RaTeI (space group P4bm, #100) by r²SCAN+rVV10 with independent particles and HSE06's gap, at long wavelengths => long-wave birefringence by independent particles 0.736, long-wave refractive index by independent particles 2.75
NiHfSb (space group Pnma, #62) by GGA-PBE => density 11.17 g/cm³, energy above competing phases 51 meV/atom, cohesive energy 5.12 eV/atom, states at Fermi level 0.55 per eV per atom
PtRhP (space group F-43m, #216) by GGA-PBEsol => density 12.62 g/cm³, states at Fermi level 0.72 per eV per atom
wurtzite-derived magnesium germanium nitride by r²SCAN => electronic permittivity by r2SCAN 4.64
LaBaTlBr6 (space group P-6, #174) by r²SCAN+rVV10 => lowest optical vibration 19 cm⁻¹, top vibration frequency 174 cm⁻¹
sodium dihydrogen phosphide (space group P2_1/m, #11) by r²SCAN+rVV10 => density 1.56 g/cm³, energy above competing phases 17 meV/atom, cohesive energy 2.59 eV/atom
SnCuPd2 (space group I4/mmm, #139) by r²SCAN => least plasma energy over polarisations 7.68 eV, ratio of the second-greatest to the greatest of the three principal plasma energies 1
LiCo2Al4 (space group P4/mmm) by r²SCAN => density 4.13 g/cm³, cohesive energy 3.90 eV/atom, states at Fermi level 0.491 per eV per atom
K2TiH6 (space group R32) by r²SCAN => volume 18.9 Å³ per atom
CuCaSbAs (space group P4/nmm, #129) by r²SCAN+rVV10 => net magnetic moment 0.00 μB per atom
cesium sodium lanthanum bromide (space group I4/m, #87) by r²SCAN => electronic permittivity by r2SCAN 2.93
CuCrS2 (space group R3m) by r²SCAN => mean electron effective mass 2.42 electron masses
Pt2CaSrP2 (space group P-3m1, #164) by r²SCAN+rVV10 => density 7.75 g/cm³, energy above competing phases 26 meV/atom, cohesive energy 5.15 eV/atom, states at Fermi level 0.48 per eV per atom
AgMgCa (space group Pnma, #62) by r²SCAN => formation energy -0.27 eV per atom
BaHSBr (space group R3m, #160) by r²SCAN+rVV10 => volume 29.9 Å³ per atom
K2InSb2 (space group Pnma) by r²SCAN+rVV10 => net magnetic moment 0.00 μB per atom
NiSrP (space group P6_3/mmc, #194) by r²SCAN => lowest plasma frequency of any direction 0.85 eV, highest plasma frequency of any direction 5.31 eV, root-mean-square Fermi velocity 4.50 10⁵ m/s, resistivity times mean free path 14.2 10⁻¹⁶ Ω m², resistivity times mean free path, along the best axis 9.7 10⁻¹⁶ Ω m², resistivity times mean free path, along the worst axis 199.9 10⁻¹⁶ Ω m²
Nb2PbCCl2 (space group P-3m1, #164) by r²SCAN+rVV10 => density 6.67 g/cm³, cohesive energy 5.50 eV/atom, states at Fermi level 0.457 per eV per atom
Y2ONF (space group P-3m1, #164) by r²SCAN+rVV10 => formation energy -3.28 eV per atom
In3Th5 (space group I4/mcm, #140) by r²SCAN => largest atomic moment 0.29 μB, magnetisation 0.13 T, size of the spin polarisation at Fermi level 3 %, lead of parallel spins over the best other order 14 meV per magnetic atom
Li3Ge2Cl7 (space group P1, #1) by GGA-PBEsol => volume 20.4 Å³ per atom
β-MoB (space group Cmcm) by PBEsol, quasi-harmonic to first order => mean linear thermal expansion at 300 K by PBEsol 5.5 10⁻⁶/K, mean linear thermal expansion from 300 to 1000 K by PBEsol 6.7 10⁻⁶/K, mean Grüneisen parameter at 300 K by PBEsol 1.72
ZrBrCl (space group P-3m1, #164) by vdW-DF-cx => volume 22.9 Å³ per atom
Tl2TeCl6 (space group R-3) by HSE => calculated least direct gap 3.40 eV
AlGaPt (space group F-43m, #216), wavelength: 633, thickness: 10 by GGA-PBEsol => mean absorption of a small sphere in water from 400 to 700 nm 34.6 μm² per μm³, mean absorption of a small sphere in water from 700 to 1350 nm 1.6 μm² per μm³, mean ε2 of the transitions between bands from 800 to 2500 nm 21.8
Zn5Yb (space group P6/mmm, #191) by r²SCAN => resistivity at 300 K 11.6 μΩ cm
Na3Dy(BO3)2 (space group P212121) by r²SCAN, Reuss's bound at 300 K => Reuss bulk modulus at 300 K by r2SCAN 63.7 GPa
Bi4PbHg3Na2 (space group P4/mmm, #123), wavelength: 633, thickness: 10 by GGA-PBEsol => yellowness b* -2, chroma C* 3, share of sunlight that a flat surface absorbs 27 %, transmittance of daylight through a film 10 nm thick 17 %, width of the hyperbolic range of photon energy 0.00 eV, contrast of the reflectance between polarisations at 633 nm 22 points
cubic carnegieite AlNaSiO4 by r²SCAN+rVV10 => lowest optical vibration at Γ -41 cm⁻¹, highest vibration at Γ, with the longitudinal shift 1166 cm⁻¹
OsAsP (space group Pmn2_1, #31) by r²SCAN => density 10.31 g/cm³, energy above competing phases 3 meV/atom
Ga2PtMg (space group Fm-3m, #225) by r²SCAN => width of the hyperbolic range of photon energy 0.00 eV, chroma C* 2, lightness L* 81, redness a* 1, yellowness b* 2, least plasma energy over polarisations 5.83 eV
Nb2BaO5 (space group Cmmm, #65) by r²SCAN, from the optical spectrum => plasma energy of the free electrons 4.31 eV